Simulation summary

When the (10-10) tantalum(III) nitride surface (space group P6_3/mmc, hexagonal) is calculated with r²SCAN, the work function Φ is 4.07 eV. Experimentally, TaN (phase not stated) has a work function of 4.3 eV (film, approximate, gate metal).
When the (111) CoPt surface (space group Cmcm, orthorhombic) is calculated with r²SCAN, the work function Φ is 5.10 eV.